Computed values

formula; space group; method; result
tetragonal YNiB4; I4/mmm; r2SCAN; "ħω_p 2.72 eV; Fermi velocity v_F (rms) 3.17 ×10⁵ m/s; ρ_0λ product 23.1 ×10⁻¹⁶ Ω m²; minimum unscreened plasma frequency 2.69 eV; maximum plasma frequency 2.78 eV; resistivity scaling figure of merit ρλ for the best axis 21.8 ×10⁻¹⁶ Ω m²"
rhombohedral Be2(BO3)F; R-3c; r2SCAN; "average Be Bader charge 1.77 e; average B Bader charge 2.43 e; average O Bader charge -1.69 e; average F Bader charge -0.91 e"
monoclinic La6GeSi2Br3; C2/m; r2SCAN+rVV10; "lanthanum 5d density of states at the Fermi energy per eV per lanthanum atom 0.71; lanthanum 4f density of states at the Fermi energy per eV per lanthanum atom 0.081; germanium 4s density of states at the Fermi energy per eV per germanium atom 0.001; germanium 4p density of states at the Fermi energy per eV per germanium atom 0.11; silicon 3p density of states at the Fermi energy per eV per silicon atom 0.088; bromine 4p density of states at the Fermi energy per eV per bromine atom 0.043"
triclinic C9H19NO7; P1; r2SCAN+rVV10; "B/G 2.68; speed of longitudinal sound waves 4.48 km/s; v_t 2.23 km/s; mean sound velocity v_m 2.51 km/s; Debye temperature 377 K; κ_ph,min 1.3 W m⁻¹ K⁻¹"
Na3BaYb2BiSb2; Amm2; r2SCAN+rVV10; "V_zz(Ba) 8.60 ×10²¹ V/m²; electric field gradient asymmetry η at the barium nucleus 0.46; magnitude of the Ba quadrupole coupling constant 49.1 MHz; highest zero-field quadrupole resonance frequency of the Ba nuclei 25.4 MHz; V_zz(Bi) -22.1 ×10²¹ V/m²; electric field gradient asymmetry η at the bismuth nucleus 0.23"
triclinic MgNb4VO12; P1; r2SCAN+U; formation energy -2.92 eV/atom
rhombohedral CaGdO2; R-3m; r2SCAN; "shear modulus 81.8 GPa; tensile modulus 204 GPa; Poisson ratio (ν) 0.25; theoretical density 6.75 g/cm^3; K 135 GPa; universal elastic anisotropy index 0.33"
tetragonal La2Ni4ZnGe3; P-4m2; r2SCAN; "magnitude of the Zn quadrupole coupling constant 9.34 MHz; highest zero-field quadrupole resonance frequency of the Zn nuclei 2.80 MHz"